Rb₃As₂Br₆Cl₃ in P-3m1 by r2SCAN+rVV10 shifted to the HSE06 gap → refractive index perpendicular to the c axis at 589 nm 2.36, index of refraction for c-polarized light (589 nm) 2.34
CsSeH in P21/m by r2SCAN+rVV10 → electron effective mass m* 0.42 m0
RhMgY₄ in F-43m by r2SCAN meta-GGA → enthalpy of formation -0.40 eV atom⁻¹
CuIr₂Rh₂ in P-3m1 by r2SCAN meta-GGA → worst-axis ρ_0λ 7.46 ×10⁻¹⁶ Ω m²
Au₅Ag₆Pd in C2/m by r2SCAN meta-GGA → absorption cross section per unit volume of a small sphere in water from 400 to 700 nm 35 μm²/μm³, absorption cross section per unit volume of a small sphere in water from 700 to 1350 nm 1.9 μm²/μm³
UAc₂Sr₃N₆ in C2/m by r2SCAN meta-GGA → r2SCAN band gap without spin-orbit coupling 1.31 eV
Al₁₇Au₃La₅ in I4mm by r2SCAN meta-GGA → shear modulus μ 47.6 GPa, E-modulus 120 GPa, lateral contraction ratio ν 0.26, crystallographic density D_x 5.52 g/cc, hydrostatic bulk modulus 83.3 GPa, elastic anisotropy (universal index) 0.26
Au₃Ho in Pmmn by r2SCAN meta-GGA → PDOS(E_F) of holmium 5d orbitals per eV per atom of Ho 0.55, PDOS(E_F) of gold 5d orbitals per eV per atom of Au 0.055
Ir₂NiV in R-3m by r2SCAN meta-GGA → distance between the nearest nickel and iridium atoms 2.55 Å, distance between the nearest vanadium and iridium atoms 2.57 Å
La₂O₄ in C2/m by r2SCAN meta-GGA → bulk modulus K 128 GPa
Li4RhSiO6 in C2 by r2SCAN meta-GGA → cell volume per atom 8.3 A^3/atom
Au₄AgCu in C2/m by r2SCAN meta-GGA → distance between the nearest copper and gold atoms 2.80 Å, minimum Au–Au interatomic distance 2.82 Å, distance between the nearest silver and gold atoms 2.85 Å